First-principles data

clean RuAl(110), surface Al atom (bonded to 6 Ru and 2 Al, and to Cl and Mo of the adsorbate; level with the adsorbate-free surface's top heavy atom) beside reacted MoCl5 (split into Cl4Mo (on Al and Ru) and Cl (on Al and Ru)), coverage 1.00 per nm² | PBEsol ΔSCF on r2SCAN+rVV10 geometries (remark: its lab check passed, but had no case like this; other products may be lower) | core-level Al 2p3/2 binding-energy shift (relative to the substrate's own line) 0.62 eV
bare α-Al2O3(0001), surface Al atom (bonded to 3 O, and to S of the adsorbate; 0.3 Å above the adsorbate-free surface's top heavy atom) beside intact adsorbed MeSH, coverage 0.73 per nm² | r2SCAN ΔSCF on r2SCAN+rVV10 geometries (remark: its lab check passed, but had no case like this) | core-level Al 2p3/2 binding-energy shift (relative to the substrate's own line) -0.28 eV | initial-state part of the Al 2p3/2 shift (relative to the substrate's own line) -0.51 eV | final-state (screening) part of the Al 2p3/2 shift (relative to the substrate's own line) 0.23 eV
(10-10)-oriented AlN whose outermost Al atoms each carry one NH2 and whose outermost N atoms each carry one H, Al atom (in C2H5Al; bonded to C, and to 3 N of the surface) of the adsorbed product of the step N-H* + N-AlEt2* → (N)2AlEt* + C2H6 (earlier: AlEt3 monomer binds at N-H and loses Et as C2H6), coverage 1.08 per nm² | HSE06 ΔSCF on r2SCAN+rVV10 geometries (remark: its lab check passed, but had no case like this; the product may have lower forms) | core-level Al 2p3/2 binding-energy shift (relative to the substrate's own line) 0.05 eV
bare NiAl(110), surface Al atom (bonded to 6 Ni and 3 Al, and to O of the adsorbate; 0.2 Å above the adsorbate-free surface's top heavy atom) beside intact adsorbed Ti(OMe)4, coverage 1.08 per nm² | PBEsol ΔSCF on r2SCAN+rVV10 geometries (remark: its lab check passed, but had no case like this) | core-level Al 2p3/2 binding-energy shift (relative to the substrate's own line) 0.32 eV